Computed values

the aqueous cleavage of the Si-Br bond of Si(SiH3)3-Br (a cluster model of silicon after a halogen's etch) by water, 3 further explicit waters, in pure water, an alternative to the lowest path found, direct path with no adduct | PBE0-D3(BJ)/SMD//B3LYP-D4 (remark: this method missed its lab check; rough, as a constrained structure stands in for a saddle) | Gibbs free energy barrier at 25 °C (largest rise from the reactants or any preceding minimum): 34.1 kJ mol⁻¹
the gas-phase dissociation Cu(hfac)(vtms)⁺ → Cu(vtms) + hfac⁺ (rearranged), hfac: hexafluoroacetylacetonato, vtms: vinyltrimethylsilane | ωB97M-V//ωB97X-D3(BJ) (remark: not checked against measurements; the double hybrid and the other functionals disagree) | dissociation energy at 0 K: 6.88 eV
GaF3(01-12) at its fivefold site, reaction Ga* + 3 F* + HCOOH(g) → Ga vacancy + GaF2(HCOO)(g) + HF(g) at a top Ga atom (originally bonded to 5 F), 2.01 nm² cell | RPBE//r2SCAN+rVV10 (remark: r2SCAN+rVV10 missed its lab check on which materials etch) | overall energy of reaction per atom etched: 2.02 eV
clean Ir(111) surface, Cl atom (bonded to Al) of intact adsorbed AlCl3, coverage 0.98 per nm² | r2SCAN ΔSCF on r2SCAN+rVV10 geometries (remark: not checked against measurements) | ΔBE(Cl 2p3/2) vs. Cl bonded to Al in AlCl₃(g) (adsorbate-free surface work function Φ added): -2.72 eV | initial-state contribution to the chlorine 2p3/2 chemical shift from chlorine bonded to aluminum in AlCl₃ vapour, corrected by adding the adsorbate-free substrate's work function: -0.77 eV | Cl 2p3/2 final-state shift (screening part only) vs. Al-bonded Cl in AlCl₃(g), after adding the adsorbate-free surface work function: -1.95 eV
InGaZnO₄ with an amorphous structure, Ga atom (bonded to 5 O; 3.98 Å from the defect) at interstitial H (charge -1; as H on metal; nearest metals Zn at 1.6 Å, In at 1.9 Å, Zn at 2.6 Å, Ga at 3.0 Å and In at 3.3 Å) | DFT-r2SCAN (remark: not checked against measurements; a learned potential made the glass; usually not the lowest form at this charge; without the cell's charged background, about 0.2 eV higher per unit of positive charge; with the core hole its sign may differ) | initial-state contribution to the Ga 1s binding energy shift from the average over Ga atoms in the defect-free film: -0.18 eV | initial-state Ga 1s core-level shift (CLS) from the same atom's binding energy in the pristine structure: 0.14 eV
reaction SiH3Cl* → SiH3* + Cl* on Si-terminated C54-TiSi2(111) precovered with 10.3 Cl per nm², 1.36 nm² cell | RPBE//rev-vdW-DF2 (remark: the surface itself rearranges; the layer rearranges into a lower form than its reference; the layer has a lower arrangement that the search missed; the barrier may be too high, as the path starts above the reactants' lowest state; counts from the reactant's rearranged layer; the top may be too high, as its layer is in a higher form than the reactant's; may include a further rebuilding of the surface; the reactant is unbound in this method, so this means little) | activation energy from the adsorbed reactant: 3.22 eV
the gas-phase ion-pair formation e⁻ + SbH2(tBu) → SbH2⁻ + tBu⁺ + e⁻ | ωB97M-V//ωB97X-D3(BJ) (remark: not checked against measurements) | Eth (thermochemical, 0 K): 7.33 eV
gas-phase reaction Hf(NMe2)4(C2H4) → Hf(NMe2)4 + C2H4 | r2SCAN-D4//PBE0-D3(BJ) (remark: not checked against measurements; a ligand is only loosely held) | BDE at 298 K: 10.9 kJ mol⁻¹